Calculated properties

compound & space group & system & functional & remark & result & observed \\
\hline
Bi2 Li3 Sn2 & C2/m, no. 12 & - & PBEsol+SOC & - & density of states within about 0.2 eV of the Fermi energy 0.394 states/eV per atom & - \\
Mo1 O12 W3 & P4, no. 75 & (001) biaxial strain, ε$_∥$ = -3%, ε$_⊥$ = 0 & PBE & doubtful & shortest W–neighbor distance in the first coordination shell 1.735 Å & - \\
B2 In1 N3 & Cmc2$_1$, no. 36 & - & PBE & - & calculated band gap 0.80 eV & - \\
Bi1 Fe2 O6 Sc1 & R3, no. 146 & under an applied pressure of 3 GPa & PBE & - & largest single-site spin moment (m$_{max}$) 3.528 μB & - \\
Cu2 Mn1 Pb1 S4 & I-42m, no. 121 & - & MACE-MPA-0 (machine-learned potential) & - & lowest optical phonon frequency at Γ (imaginary shown as negative) 47.95 cm^-1 & - \\
Cd4Se3Te & Pmm2 & - & Stillinger-Weber (force field) & - & modulus of rigidity (Hill average) 27.43 GPa; E$_{VRH}$ 69.60 GPa; Voigt-Reuss-Hill Poisson ratio ν$_{VRH}$ 0.269; longitudinal wave speed c$_L$ in a polycrystal 3.869 km/s; transverse sound velocity v$_t$ of the polycrystalline aggregate 2.175 km/s; Debye characteristic temperature from elastic data 234.1 K & - \\
ReO3-type AlF$_3$ & - & - & PBE & - & mass per unit volume 2.893 g/cm3; nearest-neighbor distance averaged over all atoms 1.820 Å; cell length a 3.640 Å; mean distance d$_{avg}$ of the 6 nearest atoms from the Al site 1.820 Å & AlF3 (trigonal, R-3c): density = 3.1 g/cm³ \\
pyrite-type HAlO$_2$ & - & uniaxial [001] strain of +2.4%, laterally clamped & r2SCAN & - & nearest-neighbor distance averaged over all atoms 1.375 Å; shortest O–neighbor distance in the first coordination shell 1.184 Å; distance from O to its farthest first-shell neighbor 1.184 Å & - \\